DFT results

HgMg2SeTe2 (space group I-4m2, No. 119) was studied in GGA-PBE, where its elastic tensor component C33 equals 42.88 GPa, its elastic tensor component C44 equals 19.34 GPa, its isotropic Poisson ratio (VRH) equals 0.336, its polycrystalline longitudinal sound velocity equals 3.340 km/s, its transverse elastic wave velocity in the polycrystal equals 1.659 km/s and its Debye characteristic temperature from elastic data equals 173.7 K.

TiO2 (space group Fd-3m) (+1.2% biaxial strain in the (001) plane) was studied in GGA-PBEsol, where its crystallographic density Dx equals 1.818 g/cm^3, its average distance from each atom to its closest neighbor equals 1.810 angstrom, its shortest center-to-vertex distance in the O coordination polyhedron equals 1.810 angstrom, its longest O bond length in the first coordination shell equals 1.810 angstrom and its (001) out-of-plane strain equals -1.893 %. Experiment gives unstrained TiO2 (phase not stated) a density of 4.24 g/cm³ (given as specific gravity).

AlAsGaP (space group Pmc21, No. 26) (sheared by +3.6% between the [001] and [010] axes) was studied in LAK, where its calculated Eg (direct) equals 1.996 eV.

Within MACE-MPA-0 (machine-learned potential), BN2Sc (space group P4/mmm, No. 123) is found to have a shear modulus (VRH average) of 124.3 GPa, a Hill-averaged Young's modulus of 314.6 GPa, an elastic tensor component C11 of 446.8 GPa, an elastic tensor component C12 of 100.6 GPa, an elastic tensor component C13 of 137.8 GPa and an elastic tensor component C33 of 372.1 GPa.

AgGaSeTe (space group Cc, No. 9) (-1.2% equibiaxial strain in (001)) was studied in HSE06@PBE, where its calculated E_gap equals 1.17 eV.

Within rSCAN, SnSiGe2 (space group P3m1) (+3% uniaxial strain along [11-20]) is found to have an electronic density of states near the Fermi level (within about 0.2 eV) of 0.035 states/eV per atom.

Within r2SCAN meta-GGA, Au2BiO4Sc (space group P-3m1, No. 164) is found to have a volume of 16.0 Å^3/atom.

Within GGA-PBEsol, RbPb2I5 (space group I4/mcm) (at 6 GPa) is found to have a hole effective mass mh* harmonically averaged over directions of 0.564 mₑ.